Calculated properties

The (11-20) surface of TiSiC2 [P3m1] (8.1 Å film) was studied in RPBE, where its ionization energy equals 4.19 eV.
Within BLYP, a (11-20) slab of rhombohedral RhF3 (rhodium trifluoride) [R-3c, no. 167] (4.9 Å thick layer) is found to have an ionization energy of 6.74 eV.
Within r2SCAN, a (110) slab of chalcopyrite MgSnAs2 (8.6 Å thick layer) is found to have an ionization energy of 5.40 eV.
Within LDA, a sheet of monoclinic ordered Bi2S1.5Te1.5 [C2/m, no. 12] (1-layer) is found to have an ionization energy of 5.59 eV.
A (100) slab of orthorhombic GeSi5 [Imm2, no. 44] (H-passivated thin film, t = 3.9 Å) was studied in LDA, where its ionization energy equals 5.22 eV.
Within WC, a (001) slab of rock salt tin(II) telluride [Fm-3m, no. 225] (9.4 Å thick layer) is found to have an ionization energy of 4.19 eV.
Within HSE06+D3(BJ), the (11-20) surface of InGaAs2 [P3m1] (8.4 Å film) is found to have an ionization energy of 5.50 eV.
A (100) slab of tetragonal CsKH2F4 [I422, no. 97] (11.9 Å thick layer) was studied in PBEsol (remark: doubtful: the cells may differ in a second way, such as a distortion that only some of them made, so their differences needn't come from the stated change), where its ionization energy equals 7.54 eV.